Computed values

DFT (LDA) predicts that the (1 1 0) facet of indium lead telluride (InPbTe2) (space group P4/mmm) (slab thickness = 12.6 Å) has an E_vac − E_F of 4.58 eV.

PBEsol+D3 gives KSbO3 (space group R-3) a calculated E_g of 2.55 eV.

DFT-PBE gives the (11-20) facet of niobium vanadium nitride (NbVN2) (space group P-6m2) (slab thickness = 4.3 Å) a N(E) within ~0.2 eV of E_F of 0.890 states/eV per atom.

DFT-PBE gives hafnium zirconium sulfide (HfZrS4) (space group Imma) (remark: doubtful) a direction-averaged hole mass m_h (harmonic mean) of 0.487 m₀.

PET-OMAD-S (machine-learned potential) predicts that the (0 1 0) facet of strontium tin oxide (SrSnO2) (space group P2_1/m) (slab thickness = 4.4 Å) has a surface formation energy of 0.27 J/m².

DFT-PBEsol gives an orthorhombic perovskite lanthanum gallate(0 0 1) slab (slab thickness = 11.0 Å) a conduction band minimum below the vacuum level of 3.61 eV.

DFT (LDA) gives the (0 1 0) facet of ruthenium vanadium oxide (RuVO4) (space group Cmmm) (slab thickness = 6.6 Å) a surface formation energy of 0.92 J/m².

LDA (VWN) predicts that a 2D slab of ZrSSe (space group P-3m1) (4-layer stack) has a calculated E_g of 0.38 eV. Measurements on ZrSSe (P-3m1) find a band gap of 1.46 eV (single crystal, n-type, approximate).

DFT-PBEsol gives Ge substituting for Al in wurtzite AlN (space group P63mc) (under +2.4% of biaxial strain in the (0001) plane, 1 in 36) (remark: doubtful: the moment doesn't fit the electron count, so bands are partly filled on this k-mesh) a net spin magnetic moment per cell of 0.778 μB and a highest spin magnetic moment among all atomic sites of 0.110 μB.

DFT-PBEsol gives CaLaIn2 intermetallic (space group I4/mmm) a density of 5.965 g/cm3, a mean nearest-neighbour (NN) spacing of 3.227 Å, a cell parameter a of 7.194 Å, a cell parameter along the c axis of 8.790 Å, an average distance from Ca to its 12 nearest neighbors of 3.474 Å and an average distance from La to its 12 nearest neighbors of 3.462 Å.

r²SCAN+D3(BJ)-ATM predicts that a BSbO4(1 1 0) slab (space group I4_1/amd) (slab thickness = 8.9 Å) has a surface formation energy of 1.54 J/m².

DFT (LDA) gives a CaF2-type cobalt disilicide(1 1 0) slab (slab thickness = 5.6 Å) a N(E) within ~0.2 eV of E_F of 0.496 states/eV per atom.

DFT-PBEsol gives scandium indium nitride (ScInN2) (space group P3m1) an electron effective mass of 0.20 m₀.

PET-OMAD-S (machine-learned potential) predicts that the (11-20) facet of cadmium mercury telluride (CdHg2Te3) (space group P3m1) (slab thickness = 4.6 Å) has a surface formation energy of 0.17 J/m².

DFT-PBEsol predicts that In6Ga2PAs7 (space group Pm) has a calculated occupied-unoccupied gap of 0.000 eV.

DFT-PBEsol gives the (001) surface of PbSn (space group Pmma) (13.4 Å film) a surface formation energy of 0.67 J/m².

HSE06@PBE predicts that a BaCdSbF(1 0 0) slab (space group P4/nmm) (slab thickness = 9.3 Å) has a calculated minimum direct band gap of 1.311 eV.

DFT-PBEsol gives strontium hafnium tantalum oxide (Sr3HfTa2O9) (space group Cmmm) an atomic volume of 13.2 Å³/atom.

DFT-PBEsol gives a niobium tetratelluride(1 1 0) slab (space group P4/mcc) (slab thickness = 18.4 Å) a surface formation energy of 0.28 J/m².

DFT-PBE gives a N_{C} center (next to 6 Ta) in tantalum titanium carbide (Ta2TiC3) (space group C2/m) (biaxially strained by -0.75% in the (11-20) plane ({110} in cubic notation), substituted fraction 1/12) a N(E) within ~0.4 eV of E_F of 0.322 states/eV per atom.

DFT-PBE predicts that a 2D slab of indium monosulfide has an IP of 6.39 eV.

HSE06@PBE predicts that the (11-20) surface of Cs2SnF6 (space group P-3m1) (9.4 Å film) has an IP of 9.90 eV.

PBEsol+D3(BJ) predicts that bismuth bromide (space group C2/m) has an electron effective mass of 0.62 m₀.

DFT-PBEsol gives copper silver chloride (Cu3AgCl4) (space group P-43m) an E_f of -0.41 eV per atom.

PET-OMat-S+D3(BJ) (machine-learned potential) gives In6Ga2Se5S3 (space group Pm) a B_0 of 29 GPa.

HSE06@PBE gives the (11-20) facet of rubidium lutetium selenide (RbLuSe2) (space group R-3m) (slab thickness = 6.2 Å) an IP of 4.63 eV.

DFT-PBE gives a hexagonal MnNiGe(11-20) slab (slab thickness = 8.2 Å) a surface formation energy of 1.41 J/m².

PET-OMAD-S (machine-learned potential) gives a Mo_{Ti} center in titanium cobalt nickel silicide (TiCoNiSi3) (space group R3m) ((0001) biaxial strain ε_∥ = -1% (ordered-cell indexing), 1 of 4 sublattice sites) a ΔE_sub of 0.80 eV.

PET-OMat-S (machine-learned potential) gives an Al_{Cu}⁰ center in theta-Al2Cu (space group I4/mcm) (24-atom cell, Al-rich growth conditions) a defect formation energy of 0.26 eV.

WC gives a nickel monophosphide(0 1 0) slab (space group Pbca) (slab thickness = 10.3 Å) an E_vac − E_F of 5.09 eV.

r²SCAN+D3(BJ) predicts that W2SSe2Te (space group Cm) has a direction-averaged hole mass m_h (harmonic mean) of 0.898 m₀.

DFT-PBE gives Nb3Co3Ni5 (space group Cm) an E_f of -0.20 eV per atom.